Calculated properties

Q: What does hybrid DFT (HSE06) give for GaSF (space group Pnnm)?
A: The calculated minimum direct band gap is 4.42 eV and the bandgap calculated with spin–orbit coupling (SOC) is 4.42 eV.

Q: What does hybrid DFT (HSE06) give for RaSeO3 (space group P21/m)?
A: The calculated minimum direct band gap is 5.40 eV, the bandgap calculated with spin–orbit coupling (SOC) is 5.39 eV and the calculated direct gap Eg,dir with spin-orbit coupling included is 5.39 eV.

Q: What does GW (G0W0 from r²SCAN) give for SbO(PO4) (space group C2/c)?
A: The calculated minimum direct band gap is 6.05 eV, the QP weight at the VBM is 0.78, the renormalisation factor Z at the conduction-band minimum is 0.84, the bandgap calculated with spin–orbit coupling (SOC) is 6.02 eV and the calculated direct gap Eg,dir with spin-orbit coupling included is 6.06 eV.

Q: What does hybrid DFT (HSE06) give for Bi11O16(PO4) (space group P1)?
A: The calculated minimum direct band gap is 2.32 eV, the bandgap calculated with spin–orbit coupling (SOC) is 2.22 eV and the calculated direct gap Eg,dir with spin-orbit coupling included is 2.30 eV.

Task: estimate the hybrid DFT (HSE06) result for thallium bismuth chromium selenide (Tl3Bi2CrSe6) (space group C2/m).
Answer: calculated minimum direct band gap 1.20 eV and bandgap calculated with spin–orbit coupling (SOC) 0.55 eV

Task: estimate the hybrid DFT (HSE06) result for Tl2TcOF5 (space group Fmm2).
Answer: calculated minimum direct band gap 1.92 eV

Q: What does hybrid DFT (HSE06) give for BaCrN2 (space group Cmce)?
A: The calculated minimum direct band gap is 0.75 eV.

Q: What does hybrid DFT (HSE06) give for zirconium iridium bismuth arsenide (Zr2Ir2BiAs) (space group Pm)?
A: The calculated minimum direct band gap is 0.84 eV, the bandgap calculated with spin–orbit coupling (SOC) is 0.66 eV and the calculated direct gap Eg,dir with spin-orbit coupling included is 0.66 eV.

Q: What does GW (G0W0 from r²SCAN) give for In2SeS2 (space group P-3m1)?
A: The calculated minimum direct band gap is 1.68 eV, the QP weight at the VBM is 0.74, the renormalisation factor Z at the conduction-band minimum is 0.79, the bandgap calculated with spin–orbit coupling (SOC) is 1.23 eV and the calculated direct gap Eg,dir with spin-orbit coupling included is 1.66 eV.

Q: What does hybrid DFT (HSE06) give for Y6NiSi2S14 (space group P3)?
A: The calculated minimum direct band gap is 3.05 eV.

Q: What does r²SCAN+rVV10 give for C28H22Cl4N2Pt (space group P-1)?
A: The calculated minimum direct band gap is 1.82 eV and the bandgap calculated with spin–orbit coupling (SOC) is 1.86 eV.

Q: What does hybrid DFT (HSE06) give for α-NaFeO2 (space group R-3m)?
A: The calculated minimum direct band gap is 3.04 eV.

Q: What does hybrid DFT (HSE06) give for Ni2V3W(PO4)6 (space group P1)?
A: The calculated minimum direct band gap is 2.17 eV.

Task: estimate the hybrid DFT (HSE06) result for KCrP2Se7 (space group C2).
Answer: calculated minimum direct band gap 2.36 eV

Task: estimate the hybrid DFT (HSE06) result for Cs3SbF8 (space group P63mc).
Answer: calculated minimum direct band gap 5.07 eV, bandgap calculated with spin–orbit coupling (SOC) 5.06 eV and calculated direct gap Eg,dir with spin-orbit coupling included 5.06 eV

Task: estimate the hybrid DFT (HSE06) result for Ca4PNBr2 (space group P2/m).
Answer: calculated minimum direct band gap 2.16 eV and bandgap calculated with spin–orbit coupling (SOC) 2.16 eV